{"formula": "ScFe2Si2", "sg": "I4/mmm", "case": "(116) surface", "xc": "r2SCAN", "electron work function [eV]": 4.32}
{"formula": "(0001)-oriented hexagonal CsLaAu2Sb2 surface", "sg": "P63/mmc, No. 194", "xc": "r2SCAN", "electron work function [eV]": 0.87}
{"formula": "(10-17)-oriented rhombohedral Hf4CN surface", "sg": "R-3m, No. 166", "xc": "r2SCAN", "electron work function [eV]": 4.07}
{"formula": "(120)-oriented orthorhombic CuIrTe2 surface", "sg": "Pnnm, No. 58", "xc": "r2SCAN+rVV10", "electron work function [eV]": 4.63}
{"formula": "(310)-oriented tetragonal La2InGe2 surface", "sg": "P4/mbm, No. 127", "xc": "r2SCAN+rVV10", "electron work function [eV]": 3.30}
{"formula": "(110)-oriented tetragonal VW4Ge2Si surface", "sg": "I4/mcm, No. 140", "xc": "PBEsol", "electron work function [eV]": 4.77}
{"formula": "(001)-oriented orthorhombic Os3Ir surface", "sg": "Pmmn, No. 59", "xc": "r2SCAN", "electron work function [eV]": 5.27}
{"formula": "(101)-oriented orthorhombic SrTaO3 surface", "sg": "Pnma, No. 62", "xc": "r2SCAN", "electron work function [eV]": 2.82}
{"formula": "(0001)-oriented rhombohedral Al3W8N16 surface", "sg": "R-3m, No. 166", "xc": "r2SCAN", "electron work function [eV]": 7.15}
{"formula": "(110)-oriented tetragonal ZrRh2Bi surface", "sg": "I4/mmm, No. 139", "xc": "PBEsol", "electron work function [eV]": 4.26}
{"formula": "(331)-oriented cubic Laves phase GdAl2 surface", "xc": "r2SCAN", "electron work function [eV]": 3.39}
{"formula": "(3-2-11)-oriented trigonal Ba2Au12Ge7 surface", "sg": "P-3, No. 147", "xc": "r2SCAN", "electron work function [eV]": 4.17}
{"formula": "Pd2AuIn", "sg": "I4/mmm", "case": "(112) surface", "xc": "r2SCAN", "electron work function [eV]": 4.74}
{"formula": "(010)-oriented orthorhombic CaReO4 surface", "sg": "Cmcm, No. 63", "xc": "r2SCAN", "electron work function [eV]": 4.35}
{"formula": "(010)-oriented orthorhombic LaCu3 surface", "sg": "Immm, No. 71", "xc": "r2SCAN+rVV10", "electron work function [eV]": 2.39}
{"formula": "(301)-oriented orthorhombic LiPt5Cu3 surface", "sg": "Pmmm, No. 47", "xc": "r2SCAN", "electron work function [eV]": 5.04}